We ran r²SCAN+rVV10 on SiH4 adsorbed on bare Si(111), with adatoms and rest atoms (2×2) (coverage 0.65 per nm², intact) and found that its surface preparation energy (distortion to the adsorption geometry) is 0.00 eV, its E(adsorbate in adsorbed geometry) − E(relaxed free adsorbate) is 0.00 eV, its interaction energy of adsorbate and substrate frozen in their adsorbed geometries is -0.25 eV, its nonlocal dispersion contribution to the adsorption energy is -0.15 eV, its ΔZPE_ads is 0.02 eV and its ω_max of the adsorbate (harmonic) is 2236 cm⁻¹.
When an O atom (neighbours Ga at 1.85 Å (which has 4 O), In at 2.21 Å (5 O), In at 2.28 Å (5 O), Zn at 2.40 Å (5 O); 3.46 Å from the defect) at an O vacancy holding two H (charge +1; as one H on metal and a hydroxyl; the missing O was bonded to 1 In and 2 Ga; nearest metals Ga at 2.0 Å, Ga at 2.2 Å, In at 2.3 Å, Zn at 2.9 Å and Zn at 3.0 Å) in amorphous InGaZnO4 is calculated with HSE06 on r²SCAN geometries (remark: a learned potential made the glass; it may ionize in a larger cell; this form is never the stable one in HSE06), the s-like net spin within the atom's PAW radius is 0.009 electrons and the p component of the local spin magnetization in the PAW sphere is 0.028 electrons.
When a 4-atom Al cluster on bare monoclinic HfO2(-111) (lowest form found, unreacted with the surface) is calculated with r²SCAN+rVV10 (remark: this method missed its lab check), the energy per atom relative to the bulk metal is 0.87 eV, the per-atom atomization energy of the supported cluster, to free atoms and the bare surface is 2.87 eV and the fragmentation energy into adsorbed clusters of 2 and 2 atoms is 1.35 eV.
We ran PBEsol on hcp Ru Σ7 (213̄0)[0001] symmetrical tilt grain boundary with Si impurity (0.61 nm² per solute atom) (remark: only its sign in r2SCAN was checked against measurements; the host has moments that may be an artifact) and found that its solute-induced change in the work of separation per solute atom in the Rice-Wang model, lowest-energy site on either fracture surface (negative = embrittling) is -0.65 eV.
When the 2H polytype of WSe₂ (P63/mmc) with arsenic replacing 6.25% of the selenium (2.0×10²¹ dopant atoms per cm³) (periodically doped bulk layered solid, neutral dopants, cell held at the pristine r2SCAN+rVV10 size and shape, no spin-orbit interaction) is calculated with TASK on r²SCAN+rVV10 geometries (remark: the same calculation in HSE06 missed its lab check; the sampled k-points may miss some valleys), the optical effective mass of the valence-band holes is 0.840 mₑ and the ω_p (unscreened) is 1.82 eV.
We ran ωB97M-V/C-PCM//B3LYP-D4 on water-induced Ga–P bond scission in aqueous Ga(OH)₂(H₂O)-PH₂ (a molecular model of GaP) (hydrolytic cleavage in neat water with 2 additional explicit waters) (remark: this method missed its lab check; the metal has fewer neighbors than in many solids, so may react far more easily than its film; the metal may hold too few waters; ωB97M-V's barriers on metals are below measured ones) and found that its effective activation Gibbs energy at 25 °C (maximum rise above the lowest preceding minimum, reactants included) is 73.0 kJ mol⁻¹ and its log10 of the reaction rate per bond in 1/s from the Eyring equation for pure water at 25 °C is 0.0.
When the gas-phase dissociative ionization e⁻ + BaMe2 → BaMe⁺ + CH3 + 2 e⁻ is calculated with r²SCAN-D4//ωB97X-D3(BJ) (remark: not checked against measurements), the thermodynamic threshold energy at 0 K is 6.48 eV.
When the reaction MoOF4 → MoOF3* + F* on a-Si₃N₄ with 4.3 NH₂/nm² and 4.3 NH/nm² (A = 1.16 nm² per cell) is calculated with optB88-vdW//r²SCAN+rVV10 (remark: r2SCAN+rVV10 missed its lab check on barriers; an electron probably moves on adsorption; its edge-sharing tetrahedra may be unusually reactive; one patch of a glass that a learned potential made; the slab has a lower form), the activation barrier from the adsorbed state is 1.10 eV.
When a Si atom (in ClH2OSi; bonded to H, O and Cl, and to O of the surface) of the adsorbed product of the step O-SiHCl2* + H2O → O-SiHCl(OH)* + HCl (earlier: SiHCl3 binds at O-H and loses Cl as HCl) on hydroxylated α-cristobalite SiO₂(101) (single silanols, 4.9 OH/nm²) (adsorbate coverage of 0.61 per nm²) is calculated with r²SCAN ΔSCF on r²SCAN+rVV10 geometries (remark: its lab check passed, but had no case like this; the product may have lower forms), the BE(Si 2p3/2) relative to E_vac of the surface prior to adsorption (single-line experimental calibration) is 108.49 eV, the Si 2p3/2 relative binding energy (substrate line set to zero) is -0.15 eV, the initial-state term of ΔE_B(Si 2p3/2) relative to the substrate line is -0.20 eV and the final-state (screening) contribution to the Si 2p3/2 binding energy shift from the substrate line is 0.05 eV.
When Pt diffusion along the Σ9 (221)[1-10] symmetric tilt grain boundary in fcc Cu is calculated with r2SCAN (remark: this method missed its lab check), the relative energy of substitutional Pt, referenced to the most stable Pt state there is 0.00 eV, the energy difference between the substitutional Pt–vacancy pair on Cu sites and the most stable state of Pt there is 0.47 eV and the energy of interstitial or interstitialcy Pt above the most favourable Pt configuration there is 0.95 eV.
We ran rev-vdW-DF2//r²SCAN+rVV10 on H₂O on fluorinated α-Al₂O₃(11̄02) with a terminal F coverage of 8.2 nm⁻² and a bridging F coverage of 8.2 nm⁻² (undissociated, 0.82 molecules/nm²) (remark: not checked against measurements; the surface is metastable, as it has a lower form; a bond of the surface opens) and found that its ΔE_ads (negative means binding) is -1.75 eV.
When B3-type AlN with cation-site occupancies of 25% Zn and 25% Ti (0 GPa, Al₂₄Zn₁₂Ti₁₂N₄₈ quasirandom supercell, single configuration) is calculated with LDA (remark: not checked against measurements), the unit-cell edge length a is 4.433 Å.
When regular Ga–O bond near the interface between amorphous InGa₃Zn₂O₈ and amorphous HfO₂ on top of it (2.2 Å into the amorphous InGa3Zn2O8 from interface 1, total charge 0, reaction: Ga-O + NH3 → Ga-NH2 + H-O) is calculated with HSE06 (remark: one path at one site in one model; an end point may not be fully relaxed; not checked against measurements), the initial-state energy relative to the isolated neutral site and gas-phase NH₃ is 0.56 eV.
We ran DLPNO-CCSD(T)/CBS//B3LYP-D4 plus ωB97M-V/SMD solvation on the aqueous cleavage of the Si-O bond of Si(OH)F2-OSiH3 (a cluster model of SiO2) by two HF (3 further explicit waters, etchant at 1 mol/L, its parts already together, associative path) (remark: this method missed its lab check) and found that its G(reactant complex) − G(separated reactants) at 25 °C is 40.5 kJ mol⁻¹, its Gibbs free energy of the first transition state (Si-F bond formation) relative to the separated reactants at 25 °C is 47.0 kJ mol⁻¹, its ΔG(INT1, adduct) at 25 °C relative to separated reactants is 24.0 kJ mol⁻¹, its ΔG‡ of TS2 (2 H transfers) measured from the separated reactants at 25 °C is 39.3 kJ mol⁻¹, its ΔG of the second intermediate vs. separated reactants (adduct, 25 °C) is 33.9 kJ mol⁻¹ and its Gibbs energy of the fourth transition state relative to the separated reactants (Si-F forms and H transfer, 25 °C) is 33.6 kJ/mol.
When the formation of Ir* and C₂H₄* from Ir(C₂H₄)* on Ir(111) precovered with 9.7 × 10¹⁴ Zn atoms/cm² (in-plane cell area 1.03 nm²) is calculated with r²SCAN+rVV10//rev-vdW-DF2 (remark: the same calculation in rev-vdW-DF2 missed its lab check on clean surfaces' barriers; the surface itself rearranges; only an estimate, as no saddle converged), the activation barrier relative to the adsorbed reactant is 1.82 eV and the E_a,rev (from separately adsorbed products) is 0.81 eV.
When H adatom on Mo(321) precovered with 16.2 Si atoms per nm² (in-plane cell area 1.11 nm²) is calculated with rev-vdW-DF2, the shortest H–Si bond length between adsorbate and surface is 1.50 Å.
When Ti in place of one Al atom 5.8 Å below the Al-terminated RuAl(100) surface is calculated with RPBE on rescaled rev-vdW-DF2 geometries (remark: the same calculation in rev-vdW-DF2 missed its lab check on pure metals), the E_f(Ti_Al) with respect to solid Ti and Al is -0.58 eV.
When the gas-phase dissociative electron attachment e⁻ + InH2(NMe2) → InH(NMe2)⁻ + H is calculated with ωB97M-V//ωB97X-D3(BJ) (remark: not checked against measurements), the thermodynamic threshold energy at 0 K is 1.43 eV.
When the reaction Ru(tmm)(CO)3 → Ru(tmm)(CO)2* + CO (Ru(tmm)(CO)3 = tricarbonyl(trimethylenemethane)ruthenium) at a full inhibitor layer of acetic acid (bound by AcOH + OH* → C2H3O2* + H2O; 3.9 per nm²), less one molecule per cell, on non-crystalline Ta₂O₅ with 4.7 surface OH groups per square nanometer (A = 1.27 nm² per cell) is calculated with optB88-vdW//r²SCAN+rVV10 (remark: not checked against measurements; one patch of a glass that a learned potential made; other bonds change too; the slab has a lower form), the adsorbed-product state energy with respect to the isolated reactants is 0.14 eV and the E(separated products) − E(separated reactants) is 0.33 eV.
When Si replacing Sc at an intrinsic superlattice stacking fault with (111) fault plane in Al₃Sc (Pm3̄m) (R = 1/3[1̄1̄2]) is calculated with r2SCAN (remark: not checked against measurements), the segregation energy at the site closest to the fault plane (negative = bound) is -0.418 eV and the change in fault energy per 1% of sites, estimated for a dilute random solid solution is -7.4 mJ/m².
When the initial uptake of HfCl4 after the inhibitor butylphosphonic acid (100 Pa; a layer with a one-molecule gap in each cell wherever it stays) on clean Cu(111) surface versus an a-HfO₂ surface with 6.7 OH groups per nm² (p_precursor = 10 Pa) is calculated with transition-state theory on optB88-vdW//r²SCAN+rVV10 (no better than guessing on published processes) (remark: r2SCAN+rVV10 missed its lab check on sticking probabilities; first steps on ideal surfaces, not a film's selectivity; one patch of a glass that a learned potential made; this approach missed its lab check on selectivity; uptake on Cu(111) is rough; uptake on HfO2 may be too high), the log10 uptake rate on Cu(111) minus log10 uptake rate on HfO₂ at 150 °C is -10.4, the log10 uptake rate on Cu(111) minus log10 uptake rate on HfO₂ at 250 °C is -9.2 and the log10 uptake rate on Cu(111) minus log10 uptake rate on HfO₂ at 350 °C is -8.5.
We ran HSE06-D3(BJ)//r²SCAN+rVV10 on the reaction NH2(g) + H* → NH3(g) (abstraction by a radical) at a surface Si atom on hydrogen-terminated 4H-SiC(0001) surface (in-plane supercell area of 0.98 nm²) (remark: its k-points omit Γ, so the gap may be too wide) and found that its lowest unoccupied eigenvalue of the final-state slab (E_vac = 0, any gas-phase product removed) is -3.38 eV.
When a surface Si atom (bonded to Si and 2 Ge, and to O of the adsorbate; level with the adsorbate-free surface's top heavy atom) beside reacted benzaldehyde (turned into C7H7O (with H from the slab, on Si)) on Si0.5Ge0.5(100)-(2×1), with one H on each dimer atom (coverage 0.82 per nm²) is calculated with PBEsol ΔSCF on r²SCAN+rVV10 geometries (remark: its lab check passed, but had no case like this; one random arrangement of the alloy; other products may be lower), the BE(Si 2p3/2) relative to E_vac of the surface prior to adsorption (single-line experimental calibration) is 104.83 eV and the Si 2p3/2 relative binding energy (substrate line set to zero) is 0.75 eV.
When MoO2Cl2 adsorbed on a full inhibitor layer of (dimethylamino)trimethylsilane (bound by SiMe3(NMe2) + H* → SiC3H9* + C2H7N; 2.7 per nm²) on amorphous MoO3 with 4.1 OH per nm² (a model of molybdenum's native oxide) (1.46 nm² cell, gas at 10 Pa) is calculated with transition-state theory on optB88-vdW//r²SCAN+rVV10 (remark: not checked against measurements; a surface atom is drawn up, over an unknown barrier; one patch of a glass that a learned potential made; with estimated vibrations), the log₁₀ of the equilibrium fractional surface coverage of the undissociated molecule at 400 °C, reactions excluded is -10.5.